Simulation summary

| formula | space group | functional | atomic volume [Å^3/atom] |
|---|---|---|---|
| zirconium palladium nickel germanide (ZrPdNiGe) | F-43m | SevenNet-0 (machine-learned potential) | 15.9 |